Q: What does DFT-r2SCAN give for Pd substituting for Au in MgAuCu2 (space group I4/mmm) (20% Pd)?
A: The lattice parameter along the a axis is 3.827 Å, the lattice constant c is 7.769 Å, the average distance from the impurity site to the 12 nearest atoms is 2.696 Å and the relative variation of the volume per atom is -0.952 %.